Computed values

r2SCAN with spin–orbit coupling gives orthorhombic NbNiAs (No. 62) (remark: The undoped crystal's own electrons and holes change the coefficient by 10 μV/K or more up to 10²¹ per cm³ at 300 K, up to 10²¹ at 600 K and up to 10²¹ at 900 K, and the second set's often at heavier doping and lower temperature too. Those values, of which some even have their sign reversed, hang on the overlap, and on giving electrons and holes the same relaxation time. r2SCAN can close a real gap. HSE06 gives these bands no gap) a S_undoped(300 K) with DOS scattering of -7 μV K⁻¹, a S_undoped(600 K) with DOS scattering of -10 μV K⁻¹ and a S_undoped(900 K) with DOS scattering of -10 μV K⁻¹.
DFT-r2SCAN gives monoclinic Tm2CuB4O10 (No. 14) (at a temperature of 300 K) a wavenumber below which modes carry 50% of the heat in a polycrystal with 100 nm grains of 87 cm⁻¹ and a wavenumber below which modes carry 90% of the heat in a polycrystal with 100 nm grains of 474 cm⁻¹.